With RPBE, we obtain for Cl2/W(110), clean surface (coverage 0.88 per nm², reacted: split into 2 × Cl (on W), 1 Cl-Cl bond opened) a shortest adsorbate–surface Cl–W distance of 2.52 Å.
With r2SCAN+rVV10, we obtain for HfCp2Cl2 adsorbed on bare monoclinic WO3(001) (coverage 0.92 per nm², intact) (remark: at best metastable, as a reacted form is lower in r2SCAN+rVV10) a shortest adsorbate–surface Cl–W distance of 2.81 Å, a largest Hf-Cl bond length change upon adsorption of 0.086 Å, a largest Hf-C bond length change upon adsorption of -0.037 Å and a largest C-C bond length change upon adsorption of 0.012 Å.
With r2SCAN+rVV10, we obtain for atomic Cl adsorbed on bare WC(0001), ending in W (coverage 1.14 per nm²) a shortest adsorbate–surface Cl–W distance of 2.49 Å.